Calculated properties

* amorphous InGaZnO$_4$ quenched at 270 K/ps, Zn atom (bonded to 3 O; 2.67 Å from the defect) at interstitial H (charge -1; as a hydroxyl; nearest metals Ga at 2.6 Å, Zn at 2.6 Å, Ga at 2.7 Å, Zn at 2.7 Å and In at 3.0 Å): r²SCAN (remark: such values missed their lab check; a learned potential made the glass; it may ionize in a larger cell; metals trap two of the electrons, and in HSE06 such forms are almost never as stable as charge +1; includes a lasting rearrangement of the glass) C_Q (e²qQ/h) of ⁶⁷Zn 35.2 MHz, η (EFG) 0.78